- Mg2ZnO3 (space group P21/m), (100) surface, 5.1 Å film: HSE06@PBE conduction band minimum below the vacuum level 5.10 eV